The reaction HfCl4 → HfCl3* + Cl* at a full inhibitor layer of butanethiol (bound by BuSH + OH* → C4H9S* + H2O; 5.7 per nm²), less one molecule per cell, on wurtzite-type CoO(0001) surface with a bridging OH coverage of 5.7 nm⁻² (model of the native oxide of Co) (simulation cell cross-section 1.40 nm²) was studied in optB88-vdW//r²SCAN+rVV10 (remark: not checked against measurements; in the adsorbed product the ligand only bridges to the surface; other bonds change too; this method nearly closes the oxide's gap), where its reaction energy (from the separated reactants to the adsorbed products) equals -0.88 eV.

Within rev-vdW-DF2, the reaction Mo((CH3)3CN)2(N(CH3)2)* → Mo((CH3)3CN)2* + N(CH3)2* on Mo/N-terminated β-Mo2N(001) (remark: this method puts whole depositions too far uphill; the program warned about an electronic state) is found to have a reaction energy (each species adsorbed separately) of -0.10 eV.

the reaction CH3CH2CH2CH* → CH3CH2CH2C* + H* on Sc/Si-terminated ScSi(010) (axes c < a < b) was studied in RPBE//rev-vdW-DF2 (remark: not checked against measurements; the program warned about an electronic state), where its reaction energy (each species adsorbed separately) equals -0.17 eV.

Within r²SCAN+rVV10//rev-vdW-DF2, dissociation of adsorbed C2H2 into 2 adsorbed CH on the Si-terminated NiSi2(111) surface (remark: not checked against measurements) is found to have a reaction energy (each species adsorbed separately) of 1.45 eV.

Within r²SCAN+rVV10//rev-vdW-DF2, splitting of chemisorbed SiHF2 into adsorbed SiHF and a fluorine adatom on Si-terminated C54-type TiSi2(111) (remark: not checked against measurements) is found to have a reaction energy (each species adsorbed separately) of 0.23 eV.

Within rev-vdW-DF2, the reaction Me-amd* → CH3NC(CH3)NCH2* + H* on Al-terminated RuAl(100) (Me-amd: N,N'-dimethylacetamidinate) (remark: not checked against measurements) is found to have a reaction energy (each species adsorbed separately) of 0.43 eV.

CH3N(CH3)CCH* → N(CH3)2* + CHC* on Al/Ni-terminated NiAl(110) was studied in optB88-vdW//rev-vdW-DF2 (remark: not checked against measurements), where its reaction energy (each species adsorbed separately) equals 0.20 eV.

The reaction [C5H9N2]* + RuO4 → [C5H9N2]O2RuO2* at a full inhibitor layer of 1,3-dimethylimidazol-2-ylidene (bound by IMe + H* → C5H9N2*; 0.7 per nm²) on methylated amorphous SiO2 (a model of SiOCH), with 2.8 Si-CH3 and 1.4 OH per nm² (1.45 nm² cell) was studied in rev-vdW-DF2//r²SCAN+rVV10 (remark: not checked against measurements; a product has no bond to the surface, and might desorb; one patch of a glass that a learned potential made; the slab may have a lower form), where its reaction energy (from the separated reactants to the adsorbed products) equals -0.78 eV.

The etch step (*O)SiF3 + HF(g) → *OH + SiF4(g) (HF breaking the last Si-O back bond; once the site has reacted with 2 HF; the site also has a dative bond to *NH2) on amorphous Si2N2O with 1.7 NH2, 3.4 OH and 3.4 NH per nm² (at the Si that starts bonded to F at 1.64, F at 1.64, F at 1.67, N at 1.75 and O at 1.77 Å, whose 1.77 Å bond breaks, 1.18 nm² cell) was studied in r²SCAN+rVV10 (remark: not checked against measurements; its edge-sharing tetrahedra may be unusually reactive; one patch of a glass that a learned potential made; one site of one small amorphous model; other bonds change too; the reference surface relaxed to a lower form; the surface is metastable, as it has a lower form), where its reaction energy (from the separated reactants to the separated products) equals -0.30 eV, its reaction energy (from the separated reactants to the adsorbed products, before desorption) equals -0.62 eV and its desorption energy of the gaseous product equals 0.33 eV.

Within r²SCAN+rVV10//rev-vdW-DF2, SiF2I2* dissociation to SiFI2* + F* over the hexagonal MoSi2(10-11) surface with Si termination (remark: not checked against measurements; an adsorbate has partly split) is found to have a reaction energy (each species adsorbed separately) of -0.67 eV.

Within rev-vdW-DF2//r²SCAN+rVV10, the reaction Mo(CO)6 → Mo(CO)5* + CO* at a full inhibitor layer of butanethiol (bound by BuSH → C4H9S* + ½ H2; 5.9 per nm²) on bare molybdenum(110) (simulation cell cross-section 1.54 nm²) (remark: not checked against measurements; other bonds change too; the inhibitors move aside, over an unknown barrier) is found to have a reaction energy (from the separated reactants to the adsorbed products) of -0.32 eV.

The reaction GeCl2(g) → GeCl2* (addition to dangling bonds; the Ge atom bridges the two sites) at the two atoms of the upper terrace's last dimer (bare Si and bare Si) on adsorbate-free Si(001)-2×1 with SB steps in the rebonded configuration (periodic surface cell, 4.73 nm²) was studied in rev-vdW-DF2//r²SCAN+rVV10 (remark: not checked against measurements; other bonds change too; the steps were kept buckled, though a level form with spins is lower in some methods), where its reaction energy (from the separated reactants to the product) equals -1.36 eV.

The reaction C6H11O* + H2O → C6H12O + OH* at a full inhibitor layer of 3-hexyne (bound by hexyne + H* → C6H11*; 3.0 per nm²) on hydroxylated monoclinic ZrO2(-111) with 4.5 bridging OH nm⁻² (simulation cell cross-section 1.33 nm²) was studied in ωB97M-V//r²SCAN+rVV10 (remark: r2SCAN+rVV10 missed its lab check on layers' densities and losses), where its reaction energy (from the separated reactants to the adsorbed products) equals -0.21 eV, its reaction energy (from the separated reactants to the separated products) equals 0.92 eV, its reaction energy (from the separated reactants to the separated products, with the surface annealed) equals 0.71 eV and its desorption energy of the gaseous product equals 1.13 eV.

the reaction CCHCHCHCCHC* → CCHCHCHC* + CHC* on Ni(111) was studied in RPBE//rev-vdW-DF2 (remark: not checked against measurements), where its reaction energy (each species adsorbed separately) equals -0.55 eV.

RhHF5(a) → RhF5(a) + H(a) on the Rh(111) facet was studied in r²SCAN+rVV10//rev-vdW-DF2 (remark: this method puts whole depositions too far uphill; the slab's lower magnetic state isn't used), where its reaction energy (each species adsorbed separately) equals -0.87 eV.

CH2C(C)N* → CH2CC* + N* on the Al-terminated Al3Ta(110) surface was studied in optB88-vdW//rev-vdW-DF2 (remark: not checked against measurements), where its reaction energy (each species adsorbed separately) equals 0.40 eV.